amorphous InGaZnO_x (In/Ga/Zn molar ratio 4/2/3), O atom (neighbours Zn at 1.93 Å (which has 4 O), Zn at 2.01 Å (4 O), In at 2.17 Å (6 O), In at 2.24 Å (6 O)), sample 1, generated by quenching, no defect introduced, smeared by 1 eV, energy axis anchored to the peak position measured for ZnO; r2SCAN with half a core hole (remark: not checked against measurements; a learned potential made the glass); O K-edge XAS peak cross-section (1st of 2 peaks): 0.92 Mb; oxygen K-edge photoabsorption cross section at peak 2 of 2: 1.24 Mb
missing O atom near the interface of a SiO2 film on Si(110), 0.2 Å deep in the a-SiO2 layer measured from interface 1, bonded to 2 Si; HISS (remark: one site in one model; shallow levels aren't counted); most stable charge state over the full Si bandgap: 0.00 e
Si(100)-(2×1), with one Cl on each dimer atom, etch step (*Si)2(*SiCl)Si• + HBr(g) → (*Si)2(*SiCl)SiBr + H(g) (the dangling bond taking Br from HBr), 1.18 nm² cell; transition-state theory on HSE06-D3(BJ)//r2SCAN+rVV10 with a ωB97M-V cluster correction (remark: r2SCAN+rVV10 missed its lab check on barriers; semilocal DFT tends to lower or remove radicals' barriers); log10 of the reaction rate per free site (s⁻¹) from the gas at 1 Torr and 25 °C: -3.6; log10 of the reaction rate per free site (s⁻¹) from the gas at 1 Torr and 250 °C: -0.3; log10 of the reaction rate per free site (s⁻¹) from the gas at 1 Torr and 600 °C: 1.6; log10(k/s⁻¹) from the adsorbed state at 25 °C: 1.5; log10(k/s⁻¹) from the adsorbed state at 250 °C: 6.5; log10(k/s⁻¹) from the adsorbed state at 600 °C: 9.2
SiMe3Cl adsorbed on α-quartz SiO2(0001) with 9.7 geminal silanols per nm², coverage 0.70 per nm², intact; r2SCAN+rVV10; adsorbate net charge from Bader analysis: 0.02 e; VL shift upon adsorption: -0.42 eV
clean InAs (110), reaction Ga(CH3)3(g) → Ga(CH3)2* + CH3* (dissociative adsorption; Ga(CH3)2 goes to the As atom and CH3 to the In atom) at two bonded surface atoms (bare In and bare As), 1.57 nm² surface cell; rev-vdW-DF2//r2SCAN+rVV10 (remark: not checked against measurements); E_ads before reaction (negative = bound): -0.81 eV; energy of the product relative to the separated reactants: -0.90 eV
gas-phase dissociation SbH2(OiPr)⁺ → SbH2⁺ + OiPr; ωB97M-V//ωB97X-D3(BJ) (remark: not checked against measurements; the ion is at best metastable); dissociation energy D_0: 2.59 eV
3C-SiC [F-43m], Ru on Si's site; DD-RSH-CAM (remark: a charge may not be stable); maximum stable charge state: 2 e
isolated neutral Be–Te atom pair, lowest state found, E_int/Vnn, with Vnn the nuclear repulsion energy; scalar-relativistic r2SCAN (remark: not checked against measurements); Coulomb screening function at an internuclear distance of 0.4 Å: 0.114; Coulomb screening function at an internuclear distance of 0.45 Å: 0.0952; Coulomb screening function at an internuclear distance of 0.5 Å: 0.0803; Coulomb screening function at an internuclear distance of 0.6 Å: 0.0566; Coulomb screening function at an internuclear distance of 0.7 Å: 0.0396; Coulomb screening function at an internuclear distance of 0.8 Å: 0.0280
rutile GeO2 [P4_2/mnm], oxygen divacancy, most stable geometry for each charge state; HSE06 (remark: not checked against measurements); charge-state +1 relaxation volume, Fermi level pinned to the valence band edge: 6.2 Å^3; charge-state +1 relaxation volume, Fermi level pinned to the conduction band edge: 14.7 Å^3
HfZrO4 [Pc], Y on Zr's site, polar orthorhombic phase, Hf and Zr in alternate (001) planes, charge -1; r2SCAN (remark: such values missed their lab check, which had only other elements; the frozen core may make Hf's shifts 10 to 20% too large); Hf 4f binding energy shift relative to defect-free bulk in the initial-state approximation (single atom 3.4 Å from the defect centre): -0.22 eV; mean initial-state Hf 4f binding energy shift of 3 atoms at 3.5 Å from the defect centre, relative to the pristine crystal: -0.17 eV; Hf 4f binding energy shift relative to defect-free bulk in the initial-state approximation (single atom 3.7 Å from the defect centre): -0.24 eV
amorphous Si3N4 with 4.3 NH2 and 4.3 NH per nm², reaction NH2* + aniline → NHPh* + NH3 (surface group's replacement), 1.16 nm² cell; r2SCAN+rVV10 (remark: not checked against measurements; a lower path may exist; its edge-sharing tetrahedra may be unusually reactive; one patch of a glass that a learned potential made); activation energy from the adsorbed state: 1.88 eV; ΔE‡ relative to separated reactants: 0.97 eV; reverse activation energy relative to the adsorbed products: 1.77 eV; effective barrier with desorption included (largest climb from any state to a later one along the reaction path): 1.88 eV
an isolated pair of neutral Rb and La atoms, lowest electronic state found, relative to the separate atoms; scalar-relativistic Hartree-Fock (remark: not checked against measurements); V(r = 1.4 Å): 70.05 eV; V(r = 1.5 Å): 50.83 eV; V(r = 1.6 Å): 37.40 eV; V(r = 1.8 Å): 20.66 eV; V(r = 2 Å): 11.60 eV; V(r = 2.2 Å): 6.491 eV